Computed values

crystal  symmetry  functional  formation enthalpy [eV atom⁻¹]
Cs2SnBrI3  Immm  r2SCAN  -1.47
AuAlS2  Pccm  r2SCAN+D3(BJ)  -0.85
SbGaO3  Pcca  r2SCAN  -1.68
CsLiS  P63/mmc  LDA  -1.27